Computed values

According to r2SCAN+rVV10, chalcopyrite AgAlSe2 (I-42d) has a density of 5.01 g/cm³ and a cohesive energy of 3.79 eV/atom. When it is measured, the density is 5.07 g/cm³ (chalcopyrite, X-ray). According to r2SCAN+rVV10, orthorhombic YSnVS5 (Pbam) has a density of 4.13 g/cm³, an energy above competing phases of 85 meV/atom and a cohesive energy of 4.78 eV/atom. At the DFT (r2SCAN) level, triclinic Be2(BO3)(NO3) (P1) shows a density of 2.16 g/cm³, an energy above competing phases of -44 meV/atom and a cohesive energy of 5.51 eV/atom. At the DFT (r2SCAN) level, triclinic Li3Te2 (P-1) shows a density of 3.68 g/cm³, an energy above competing phases of 59 meV/atom and a cohesive energy of 2.87 eV/atom. According to DFT (r2SCAN), tetragonal Cu2SiO5 (P4/nmm) has a density of 4.45 g/cm³, an energy above competing phases of 173 meV/atom and a cohesive energy of 4.68 eV/atom. At the r2SCAN+rVV10 level, orthorhombic sulphur dioxide (SO2) (Aea2) shows a density of 2.09 g/cm³ and a cohesive energy of 3.99 eV/atom. Experiment gives SO2 (phase not stated) a density of 1.928 g/cm³ (82 K). At the r2SCAN+rVV10 level, orthorhombic Fe2Au5As3 (Cmc2_1) shows a density of 12.27 g/cm³, an energy above competing phases of 215 meV/atom, a cohesive energy of 3.67 eV/atom and a states at Fermi level of 0.34 per eV per atom. According to DFT (r2SCAN), Nb2B (I4/mcm) has a density of 7.92 g/cm³, an energy above competing phases of 91 meV/atom, a cohesive energy of 6.85 eV/atom and a states at Fermi level of 0.54 per eV per atom. According to r2SCAN+rVV10, Fe2ZrS7 (Pmn21) has a density of 4.28 g/cm³, an energy above competing phases of 69 meV/atom and a cohesive energy of 4.58 eV/atom. At the DFT (r2SCAN) level, orthorhombic UCo2B (Cmcm) shows a density of 12.43 g/cm³, an energy above competing phases of 192 meV/atom, a cohesive energy of 5.39 eV/atom and a states at Fermi level of 0.89 per eV per atom. At the DFT (r2SCAN) level, L21 Ti2MnAl shows a density of 5.07 g/cm³, an energy above competing phases of 116 meV/atom, a cohesive energy of 4.30 eV/atom and a states at Fermi level of 0.17 per eV per atom. At the r2SCAN+rVV10 level, triclinic TiPt3Sb5 (P1) shows a density of 10.29 g/cm³, an energy above competing phases of 86 meV/atom, a cohesive energy of 4.70 eV/atom and a states at Fermi level of 0.10 per eV per atom.